First-principles data

the reaction Ta((CH3)3CN)(NH)* → Ta((CH3)3CN)N* + H* on N-terminated ε-TaN(10-11) was studied in harmonic transition-state theory on RPBE//rev-vdW-DF2, where its 200 °C forward rate constant, log10(k/s⁻¹) equals 3.1, its 300 °C forward rate constant, log10(k/s⁻¹) equals 4.7, its 400 °C forward rate constant, log10(k/s⁻¹) equals 5.9 and its log10(k_rev/s⁻¹) at 300 °C, per site at unit coverages equals -0.3.